Simulation summary

amorphous GeS2, reaction Ge-S + HBr → Ge-Br + H-S of one molecule with one Ge-S bond, at one 2.35 Å bond picked for a low transition state, with the attacked Ge bonded to 2 S, and the leaving S to 2 Ge at an angle of 83° to the bond, in the product by r2SCAN+rVV10 (remark: a learned potential made the glass) => Ge···S separation of the attacked centre and the leaving atom 2.86 Å, distance between the attacked Ge and the Br of the molecule 2.40 Å, distance between the Br of the molecule and the transferred H 2.86 Å, internuclear distance r from the migrating H to the leaving-group S 1.35 Å